## amorphous InGaZnO4 (cooled at 270 K/ps), O atom (bonded to 2 In and 2 Zn; 2.72 Å from the defect) at an O vacancy holding one H (charge +1; as H on metal; the missing O was bonded to 1 In and 2 Zn; nearest metals Zn at 1.8 Å, In at 2.2 Å, Zn at 2.3 Å, In at 2.8 Å and Ga at 3.1 Å)
r2SCAN results
remark: such values missed their lab check; a learned potential made the glass; includes a lasting rearrangement of the glass; the sign means little, as η is near 1
nuclear quadrupole coupling constant C_Q of ¹⁷O: -2.27 MHz
asymmetry ηQ of the quadrupole coupling tensor: 0.93